DFT results

Formula	Symmetry	Theory	Heat of formation [eV/atom]
triclinic ZnFeP2O7	P1, #1	GAM	-1.8
Ca2PdZn2	Immm	PET-OMat-S (machine-learned potential)	-0.5
tetragonal YOs2P2	I4/mmm, #139	optB88-vdW	-0.7
orthorhombic ZrTi2Co6Sn3	Immm, #71	r²SCAN	-0.4